Simulation summary

PET-MAD-S 1.6 (machine-learned potential) gives BeZn4S4Te (space group R3m) a shear modulus (VRH average) of 33.75 GPa, an E_VRH of 87.31 GPa, a single-crystal elastic constant C11 of 114.1 GPa, a single-crystal elastic constant C12 of 50.79 GPa, a single-crystal elastic constant C13 of 40.60 GPa and a single-crystal elastic constant C33 of 143.8 GPa.
PET-OMat-S (machine-learned potential) predicts that ScInAl2N4 (space group C2/m) has a shear modulus (VRH average) of 132.1 GPa, an E_VRH of 324.6 GPa, a ν_VRH of 0.228, a v_L (polycrystal) of 8.314 km/s, a v_t (polycrystal) of 4.933 km/s and an elastic Debye temperature θ_D of 747.2 K.